orthorhombic CaGe2Te3 [Immm, No. 71] was studied in MACE-MPA-0 (machine-learned potential), where its lowest q = 0 optical phonon frequency ν_opt (minus sign if imaginary) equals -82.51 cm^-1.
hexagonal Ba6AlBiSb [P-6, No. 174] was studied in DFT-HSE06 (remark: doubtful: it includes the strain energy of another functional's geometry), where its formation energy equals -0.7 eV/atom.
SnH2F2 [C2/c] (at 4 GPa) was studied in HSE06+D3, where its CBM effective mass equals 0.76 m_e.
Within BLYP, CsCl-type HfRu (+3% uniaxial strain along [111]) is found to have a near-Fermi-level density of states (DOS, window half-width ≈ 0.2 eV) of 0.281 states/eV per atom, an average vF of 5.916 10⁵ m/s, an energy difference ΔE with respect to the unstrained lattice of 7.699 meV/atom and a stress along the uniaxial loading direction (positive for tension) of 4.478 GPa.